DFT results

According to r2SCAN+rVV10, 121Sb Mössbauer spectroscopy of Sb₃Tb₄ (I-43d, #220) has an isomer shift against InSb (Sb) of 1.67 mm/s, a quadrupole coupling (Sb) of -3.60 mm/s, a field gradient Vzz (Sb) of 8.21 ×10²¹ V/m² and a field gradient's asymmetry (Sb) of 0.00.

At the r2SCAN level, 121Sb Mössbauer spectroscopy of CNSbZr₃ (P-3m1, #164) shows an isomer shift against InSb (Sb) of 0.33 mm/s, a quadrupole coupling (Sb) of 8.52 mm/s, a field gradient Vzz (Sb) of -19.4 ×10²¹ V/m² and a field gradient's asymmetry (Sb) of 0.00.

At the r2SCAN level, the 121Sb Mössbauer spectrum of CeZnSbO (P4/nmm) shows an isomer shift against InSb (Sb) of 0.85 mm/s, a quadrupole coupling (Sb) of -1.54 mm/s, a field gradient Vzz (Sb) of 3.51 ×10²¹ V/m² and a field gradient's asymmetry (Sb) of 0.01.

At the r2SCAN+rVV10 level, the 121Sb Mössbauer spectrum of Rb2USb2Se6 (C2/m) shows an isomer shift against InSb (Sb) of -8.13 mm/s, a quadrupole coupling (Sb) of 1.44 mm/s, a field gradient Vzz (Sb) of -3.29 ×10²¹ V/m² and a field gradient's asymmetry (Sb) of 0.32.

At the r2SCAN level, the 121Sb Mössbauer spectrum of HfNi2ZnSb2 (I-42d) shows an isomer shift against InSb (Sb) of 2.21 mm/s, a quadrupole coupling (Sb) of 5.87 mm/s, a field gradient Vzz (Sb) of -13.4 ×10²¹ V/m² and a field gradient's asymmetry (Sb) of 0.83.

According to r2SCAN, 121Sb Mössbauer spectroscopy of BiO₆SbV (C2/c, #15) has an isomer shift against InSb (Sb) of 7.57 mm/s, a quadrupole coupling (Sb) of 3.59 mm/s, a field gradient Vzz (Sb) of -8.18 ×10²¹ V/m² and a field gradient's asymmetry (Sb) of 0.61.

At the r2SCAN level, 121Sb Mössbauer spectroscopy of Au₃GeSb₂ (I4/mmm, #139) shows an isomer shift against InSb (Sb) of -1.48 mm/s, a quadrupole coupling (Sb) of 2.43 mm/s, a field gradient Vzz (Sb) of -5.54 ×10²¹ V/m² and a field gradient's asymmetry (Sb) of 0.03.

According to r2SCAN+rVV10, 121Sb Mössbauer spectroscopy of rhombohedral I₃Sb (R-3, #148) has an isomer shift against InSb (Sb) of -8.44 mm/s, a quadrupole coupling (Sb) of -0.16 mm/s, a field gradient Vzz (Sb) of 0.36 ×10²¹ V/m² and a field gradient's asymmetry (Sb) of 0.00.

At the r2SCAN+rVV10 level, 121Sb Mössbauer spectroscopy of F₅Sb (I4/m, #87) shows an isomer shift against InSb (Sb) of 9.10 mm/s, a quadrupole coupling (Sb) of -15.27 mm/s, a field gradient Vzz (Sb) of 34.8 ×10²¹ V/m² and a field gradient's asymmetry (Sb) of 0.00.

According to r2SCAN, the 121Sb Mössbauer spectrum of Ta6InSb (Pm-3) has an isomer shift against InSb (Sb) of 3.62 mm/s and a quadrupole coupling (Sb) of 0.00 mm/s.

At the r2SCAN level, the 121Sb Mössbauer spectrum of Sc6AuSb2 (P-62m) shows an isomer shift against InSb (Sb) of 1.85 mm/s, a quadrupole coupling (Sb) of -0.16 mm/s, a field gradient Vzz (Sb) of 0.37 ×10²¹ V/m² and a field gradient's asymmetry (Sb) of 0.00.

At the r2SCAN+rVV10 level, 121Sb Mössbauer spectroscopy of Cl₈H₂RbSb (P-1, #2) shows an isomer shift against InSb (Sb) of 4.75 mm/s, a quadrupole coupling (Sb) of -0.98 mm/s, a field gradient Vzz (Sb) of 2.24 ×10²¹ V/m² and a field gradient's asymmetry (Sb) of 0.72.